First-principles data

HfI4 adsorbed on Ir(111)-(2×2)-O with 0.25 ML O in fcc hollows, not dissociated, surface concentration 0.98E14 cm-2 / r2SCAN+rVV10 (remark: partly dissociated, with a bond stretched by over 18%; at best metastable, as a reacted form is lower in r2SCAN+rVV10; a bond of the surface opens) / net QTAIM charge of the adsorbate 1.16 e / change in work function on adsorption (ΔΦ) -0.27 eV
4H-SiC (P63mc), substitutional hafnium impurity at the carbon site, substitutional site 2b, coordination number 4 with Si ligands, mean bond length at the site 1.88 Å / DFT-HSE06 / d_min(Hf–Si), q = 0 2.32 angstrom / off-center displacement of Hf (charge state 0) 1.07 angstrom / d_min(Hf–C), q = -1 2.32 angstrom / off-center displacement of Hf (charge state -1) 1.33 angstrom
bare Cu(111), (diethylamino)trimethylsilane adsorbed, 0.88 nm² cell, gas at 10 Pa / transition-state theory on rev-vdW-DF2//r2SCAN+rVV10 (remark: this method missed its lab check on desorption) / log10 of the equilibrium site occupancy (fraction of sites) by the intact molecule at 250 °C, neglecting reactions -7.3
one Cd atom on free-standing monolayer 1H-WSe2 with one Se vacancy in the upper face / rev-vdW-DF2 on r2SCAN+rVV10 geometries (remark: not checked against measurements) / ΔE‡ for downward passage through the sheet, relative to the landing site on the upper face 5.20 eV / crossing barrier from the lower face to the upper face, with the landed adatom as initial state 5.52 eV
Si0.5Ge0.5(100)-(2×1) with one F per dimer atom, etch step H(g) → H (on its neighbour Si), with the surface's Ge-Si parted (the first reaction of H• near the Ge-Si dimer bond of (*Si)2(*SiF)GeF), site with one Si atom initially bonded to one F (1.59 Å) and three Ge (2.38, 2.39, 2.46 Å), 1.22 nm² surface cell / HSE06-D3(BJ)//r2SCAN+rVV10 (remark: not checked against measurements; its electronic state is in doubt; one random arrangement of the alloy) / reaction energy ΔEr from the isolated reactants to the product -1.20 eV
Si, complex of boron at a substitutional site and nitrogen at a substitutional site, charge -1, spin 1/2, about C3v symmetry, nucleus: Si with 4 Si at 2.35 to 2.36 Å, 8.13 Å from the atom with the most spin, mean of 3 alike / DFT-HSE06 (remark: sensitive to the k-mesh) / spin-up minus spin-down electron count in the atom's Voronoi cell 0.004 electrons / integrated s spin density inside the atomic PAW sphere 0.001 electrons / integrated p spin density inside the atomic PAW sphere 0.001 electrons
reaction Al(Cp)* → Al* + (Cp)* on Al-terminated γ-TiAl(110) / optB88-vdW//rev-vdW-DF2 (remark: this method puts whole depositions too far uphill) / ΔE_rxn (species adsorbed separately) 0.81 eV
bare Ta(110) slab, Cl atom (bonded to 3 Ta of the surface; Cl-surface Ta 2.52 to 2.63 Å; one of 2 alike) of reacted AlCl3 (split into Al (on Ta) and 3 × Cl (on Ta)), adsorbate coverage of 0.81 per nm² / r2SCAN on r2SCAN+rVV10 geometries (remark: other products may be lower) / atoms-in-molecules (AIM) charge on Cl in the ground state -0.72 e / net Bader charge of the core-ionized chlorine atom, core-hole charge included -0.16 e / change in adsorbate Bader electron population from the ground state to the core-hole state (overestimates electron transfer) 0.52